Calculated properties

* Rh self-diffusion along the Σ5 (001) twist grain boundary in fcc Rh: DFT-PBEsol (remark: the same calculation in r2SCAN missed its lab check; may depend on the cell's width) Em of the Rh self-interstitial along [310] 0.50 eV, Em of the Rh self-interstitial along [-130] 0.50 eV